First-principles data

According to r2SCAN+rVV10, an O vacancy with added N near the interface of amorphous HfO2 on monolayer MoS2 (1.1 Å into the amorphous HfO2 from interface 1) (remark: one site in one model; the defect moves or rebonds away from this site; a lower structure may be missing; not checked against measurements) has an Eb(N) at constant q = +2 (vs. free N atom, Eb > 0 means bound) of 1.88 eV, a passivation energy relative to a free N atom (positive for binding), EF at the valence-band edge of monolayer MoS2 of 2.05 eV, a passivation energy relative to a free N atom (positive for binding), mid-gap Fermi level of monolayer MoS2 of 2.59 eV and an energy released on binding a free N atom, Fermi level at the conduction band minimum of monolayer MoS2 of 3.57 eV.